Simulation summary

formula, space group, case, theory, result
CoNiGeSi(100) surface, "P2_1, monoclinic", film 4.6 angstroms in thickness, PBE, E_surf 0.94 J m-2
coloradoite (HgTe), -, "(110)-oriented surface, film 6.9 angstroms in thickness", PBEsol, E_surf 0.20 J m-2
Ag3Zn, C2/m, "(010) surface, 5.7 Å film", PET-OMat-S (machine-learned potential), E_surf 0.89 J m-2
TiPBr, Pmmn, "sheet, 1 layer", optB88-vdW, electron work function 5.71 eV